PBEsol predicts that Rh_Ge (site 2 of 2) in hexagonal FeGe (space group P6/mmm) (1 in 18) has a density of states within about 0.4 eV of the Fermi level of 0.800 states/eV per atom, a spin polarisation near the Fermi level of -49.49 %, a net spin moment of the cell of 25.2 μB and a largest spin moment on one atom of 1.480 μB.
HSE06 gives a neutral Cl vacancy (1-fold site) in CsCl2 (space group P-1) (30-atom cell) (remark: doubtful) a theoretical widest gap near the Fermi level of 2.490 eV.
r2SCAN gives a (010) slab of MgSc5N6 (space group C2/m) (14.2 Å film) a surface energy of 2.8 J/m².
mBEEF gives a (110) slab of GeSiC (space group I41md) (3.6 Å film) a work function of 4.9 eV.
PBEsol+DMFT predicts that a neutral Cr-on-Nb antisite in CrNbCN (space group R3m) (28-atom cell) has a largest lasting moment of a d shell in the paramagnet of 2.542 μB and a largest instantaneous moment of a d shell of 2.919 μB.
PBEsol predicts that Al substituting for Mg in MgWRh6 (space group P4/mmm) (1 in 4) has a density of states within about 0.4 eV of the Fermi level of 0.817 states/eV per atom.
MS-PBEl predicts that Hf_i^0 in Hf5Pt3 (space group P63/mcm) (32-atom cell, Hf-rich) (remark: doubtful: it includes the strain energy of another functional's geometry) has a formation energy of 2.8 eV.
r2SCAN predicts that V_Ca^0 (next to 2 Ba, 4 Ca and 6 Sr) in Ba2Sr3Ca4 (space group C2/m) (36-atom cell) has a mean outward shift of the defect site's first shell of neighbours of 0.009 Å and a largest shift of a host atom of 0.219 Å.
r2SCAN predicts that Mg_Ba in Ba2LaTaO6 (space group R-3) (1 in 6) has a substitution energy of 2.2 eV.
LDA predicts that K2Mg2AsBi (space group P4mm) (remark: doubtful) has a hole mass (harmonic mean over directions) of 0.464 m_e.
SevenNet-l3i5+D3(BJ) (machine-learned potential) predicts that Ca2MgO3 (space group Immm) has a formation energy of -2.9 eV per atom.
PET-OMat-S (machine-learned potential) predicts that V_Zn^0 (site 2 of 3) in HgZn2S3 (space group Pmm2) (48-atom cell, from the pure elements) has a formation energy of 3.3 eV.
r2SCAN gives Sb substituting for As (9-fold site) in ScRh6As4 (space group P-6m2) (1 in 12) a substitution energy of 0.4 eV.
r2SCAN gives a (001) slab of SrCuS2 (space group Cmcm) (4.5 Å film) an electron affinity of 4.6 eV.
r2SCAN gives a (100) slab of Ag3BrI2 (space group Imm2) (11.3 Å film) a mean distance to the nearest neighbour of 2.727 Å, a distance between the film's outermost nuclei of 9.660 Å and a shortest distance between two atoms of 2.635 Å.
r2SCAN gives a (101) slab of CrPt5 (space group P4/mmm) (10.6 Å film) a magnetic moment of 0.5 μB per atom.